Computed values

At the HSE12s level, Cd3InTa2Pd18 [I4mm] shows a calculated band gap E_g of 0.00 eV.